DFT results

trigonal GeSb2Te4, (10-11) face, thickness t = 7.5 Å; DFT (r2SCAN); workfunction 5.01 eV
TiCuAl4 [P4/nmm], (1 0 0) face, thickness t = 4.0 Å; DFT (PBE); specific surface energy 1.01 J/m^2
CaSn [Cmcm], (1 0 0) face, thickness t = 7.2 Å; DFT (PBE); specific surface energy 0.77 J/m^2
In2Al3Ga3As8 [C2]; SCAN; electron effective mass m* 0.07 m_0